[r2SCAN+rVV10] anatase-phase TiO₂(101) slab, bare at the start, after O → 2 Br replacement at 1.7 O sites per nm², in-plane supercell area: 1.16 nm2 (remark: from a provisional projection): average ICOHP of the Br-Ti bonds for added Br coordinated to 2 Ti = -2.58 eV, mean Br-Ti bond order (ICOBI) for added Br bonded to 2 Ti = 0.53